Task: estimate the MACE-MPA-0 (machine-learned potential) result for MnFe2Pt3Ni6 (Pmm2) (+3.6% (100) biaxial strain).
Answer: average volume per atom 13.0 Å³ per atom

Q: What does DFT-PBEsol give for Ti2BiAlO6 (P4/mmm) (at a pressure of 10 GPa)?
A: The average volume per atom is 11.2 Å³ per atom.

Task: estimate the DFT-PBE result for Sr2HfNbO6 (P4/mmm).
Answer: average volume per atom 13.8 Å³ per atom

Q: What does DFT-PBE give for Ru5Pt3 (Pmm2) ([100] axis strained uniaxially by -2%)?
A: The average volume per atom is 14.3 Å³ per atom.